Computed values

CsKO2Cl (Cm), constrained to the CsRbO2Cl lattice by DFT-r2SCAN → mean nearest-neighbor separation 2.387 Å, average nearest-neighbor distance at the 7-coordinate K site 3.054 Å
ScAuO2 (P6_3/mmc) by DFT-HSE06 → calculated minimum direct band gap 2.990 eV
YNi3Zn2 (Cmmm) by PET-OMat-S (machine-learned potential) (remark: without LO-TO splitting) → maximum zone-center phonon frequency (no LO-TO splitting) 300 cm-1
TaCuPtPd (I-4m2) by optPBE-vdW → electronic DOS in a window of about ±0.2 eV centered on the Fermi energy 0.937 states/eV per atom, mean Fermi velocity ⟨v_F⟩ 2.304 10⁵ m/s
PdPt5Ag2 (Immm), -1.6% strain applied along the [001] axis by PET-OMat-S (machine-learned potential) → strain energy per atom 1.263 meV atom⁻¹, stress along the uniaxial loading direction (positive for tension) -1.549 GPa
MgPb3S3Se (R3m) by PET-MAD-S 1.6 (machine-learned potential) → lowest zone-center optical phonon frequency (negative if imaginary) 37.37 cm-1
SrCaYAgSe4 (P2/m), +1.6% isotropic strain within the (001) plane by DFT-PBEsol → atomic volume 25.7 Å3/atom
BaRh2Cd (R-3m) by DFT-HSE06 → electronic DOS in a window of about ±0.4 eV centered on the Fermi energy 0.338 states/eV per atom